When shear displacement of 1/2[01-1] across the (011) slip plane in TiGe2 (titanium germanide) [Fddd] (between atomic planes 2.18 Å apart, axes b < a < c) is calculated with r²SCAN (remark: not checked against measurements), the unstable stacking fault energy γ_usf with relaxation only normal to the slip plane is 1361 mJ/m², the u_max/u_slip on the γ-line, with relaxation only perpendicular to the slip plane is 0.31 and the peak restoring shear stress from the GSFE curve, normal-only relaxation is 14.12 GPa. When an O atom (bonded to 1 In and 2 Ga; 3.72 Å from the defect) at interstitial H (charge -1; as a hydroxyl; nearest metals Ga at 2.3 Å, In at 2.7 Å, In at 2.8 Å, In at 3.1 Å and Ga at 3.2 Å) in a-InGaZnO (In:Ga:Zn = 2:3:1) is calculated with HSE06 on r2SCAN geometries (remark: such values missed their lab check; a learned potential made the glass; it may ionize in a larger cell; metals trap two of the electrons, and in HSE06 such forms are almost never as stable as charge +1), the ¹⁷O quadrupolar coupling constant C_Q is 4.22 MHz. When a Ru_Ti center in tetragonal TiSrO3 (net spin 3 μB at charge +1 and 2 μB at charge 0) is calculated with DD-r2SCAN (remark: depends on the cell's size; may include a distortion of the host itself; such values missed their lab check), the emission FWHM at 0 K for hole capture in charge state 0 is 0.54 eV. When the band of the O-H stretch of OH bonded to three La (the lower in wavenumber of 2 such; one mode per cell) at the reacting site before the step O-H* + MoO2Cl2 → O-MoO2Cl* + HCl on (0001)-oriented hexagonal La2O3 with a hydroxylated surface (OH coverage: 10.0 nm⁻²) (1.2 nm² cell) is calculated with GGA-PBEsol (remark: one of several forms of this termination), the mean bond distance of the stretching bonds is 0.975 angstrom.